First-principles data

r²SCAN+rVV10 gives Nd2O3(0001) on a MoSe2(0001) substrate an ideal work of separation (W_sep) of 0.37 J m⁻², a shortest interatomic distance across the interface of 3.11 angstrom and an interface dipole potential of 0.02 eV.